HSE06 ΔSCF on r2SCAN+rVV10 geometries predicts that a surface Zr atom (bonded to 6 O, and to Cl of the adsorbate; 1.5 Å below the adsorbate-free surface's top heavy atom; one of 2 alike) beside intact adsorbed TiCl4 on (-111)-oriented monoclinic ZrO2 after surface hydroxylation (4.5 × 10¹⁴ OH/cm² in bridging sites) (surface coverage 0.75 nm⁻²) (remark: its lab check passed, but had no case like this; a bond of the surface opens; less sure for a transition metal in a compound) has a core-level Zr 3d5/2 binding-energy shift (relative to the substrate's own line) of 0.16 eV.